DFT results

formula; space group; system; method; remark; result
the reaction Mo(PF3)5* → Mo(PF3)4* + PF3* on Mo(110); -; -; harmonic transition-state theory on r2SCAN+rVV10//rev-vdW-DF2; "the same calculation in rev-vdW-DF2 missed its lab check on barriers; only an estimate, as no saddle converged; a reactant or product has no intact minimum"; lg(k_rev/s⁻¹) at 300 °C, site-normalised, unit coverages 3.8
SiO₂(101) (α-cristobalite, single SiOH: 4.9 nm⁻²); -; "C atom (in C2F3O2; bonded to 2 O and C) of the adsorbed product of the step OH* + CF3COOH → O2CCF3* + H2O, surface coverage 0.61 nm⁻²"; PBEsol ΔSCF on r2SCAN+rVV10 geometries; "its lab check passed, but had no case like this; the product may have lower forms; less sure, as electrons probably drifted into a level that the hole pulls down"; C 1s XPS binding energy referred to the vacuum level of the surface before adsorption and calibrated to a single measured peak 295.39 eV
isolated neutral Mg–Pd atom pair; -; CM-frame energies, classical scattering off the repulsive wall of the lowest electronic state found; scalar-relativistic ωB97M-V; not checked against measurements; "σm at 100 eV 3.58 Å²; σm at 300 eV 2.13 Å²; σm at 1000 eV 1.05 Å²; σm at 3000 eV 0.503 Å²"
tetragonal Mg; I4/mmm, no. 139; structure optimized with r2SCAN; HSE06; "in the main functional it relaxed into a higher symmetry; the lattice has imaginary phonons at 295 K in one or more functionals"; "(ρ₀λ)_a, constant mean free path 7.82 ×10⁻¹⁶ Ω m²; c-axis ρ₀λ figure of merit in the constant-mean-free-path approximation 7.84 ×10⁻¹⁶ Ω m²; resistivity scaling figure of merit ρλ (constant-λ approximation, from orientation-averaged σ) 7.83 ×10⁻¹⁶ Ω m²"
the reaction CHCHCCHO* + O* → CHCHCCO* + OH* on Cu(111); -; -; harmonic transition-state theory on r2SCAN+rVV10//rev-vdW-DF2; the same calculation in rev-vdW-DF2 missed its lab check on barriers; "log10 of the forward rate coefficient in s⁻¹ per surface site at 200 °C, for unit coverages of the reactants -1.5; log10 of the forward rate coefficient in s⁻¹ per surface site at 300 °C, for unit coverages of the reactants 1.1; log10 of the forward rate coefficient in s⁻¹ per surface site at 400 °C, for unit coverages of the reactants 2.9; lg(k_rev/s⁻¹) at 300 °C, site-normalised, unit coverages -1.6"
fcc Au; -; germanium-vacancy complex, most stable configuration on the diffusion path; PBEsol; "a rival form or path lies close; this method missed its lab check"; "minimum principal component of the elastic dipole tensor (positive = expansive) -8.0 eV; P2, elastic dipole tensor eigenvalue with P1 ≤ P2 ≤ P3 (positive for expansion) -7.9 eV; maximum eigenvalue of the elastic dipole tensor Pij (positive = expansive) -7.1 eV"
glassy InGaZnO₄; -; "Zn atom (bonded to 6 O; 3.93 Å from the defect) at interstitial H (charge -1; as a hydroxyl; nearest metals Ga at 2.4 Å, Ga at 2.5 Å, Ga at 2.7 Å, In at 2.8 Å and Ga at 2.9 Å)"; LAK on r2SCAN geometries; "such values missed their lab check; a learned potential made the glass; it may ionize in a larger cell; metals trap two of the electrons, and in HSE06 such forms are almost never as stable as charge +1"; zinc-67 quadrupolar coupling C_Q 20.8 MHz
gaseous RhCp(NH3)⁻; -; doublet, rearranged, anion of: ammine(cyclopentadienyl)rhodium; ωB97X-D3(BJ); the ion is at best metastable; ZPVE 3.229 eV
the reaction SiH3F* → SiH3* + F* on Si-terminated hexagonal MoSi2(10-11); -; -; RPBE//rev-vdW-DF2; -; transition-state energy referenced to the vapor-phase reactant 1.08 eV
hexagonal titanium aluminum nitride Ti₂AlN; P6₃/mmc, no. 194; vacancy-mediated silicon diffusion, substitutional on the Al site, paired with V_Al; r2SCAN; this method missed its lab check; diffusion activation energy at constant vacancy concentration 0.66 eV
hydroxylated m-ZrO₂(1̄11) with 4.5 × 10¹⁴ bridging OH/cm²; -; "reaction [C5H13O2Si]* + HfCl4 → Cl* + [C5H13O2Si]HfCl3* at a full inhibitor layer of trimethoxy(propyl)silane (bound by Si(nPr)(OMe)3 + H* → SiC5H13O2* + CH4O; 2.3 per nm²), 1.33 nm² surface unit cell"; rev-vdW-DF2//r2SCAN+rVV10; "not checked against measurements; in the adsorbed product the ligand only bridges to the surface; other bonds change too"; reaction energy from the separated reactants to the adsorbed products -0.06 eV
amorphous phase of In-Ga-Zn-O with 1:2:1 cation stoichiometry; -; In atom (bonded to 5 O at 2.05 to 2.26 Å), defect-free quenched configuration #2; LAK on r2SCAN geometries; "such values missed their lab check, which had only other elements; a learned potential made the glass"; ¹¹⁵In quadrupole coupling C_Q (eQV_zz/h) -266 MHz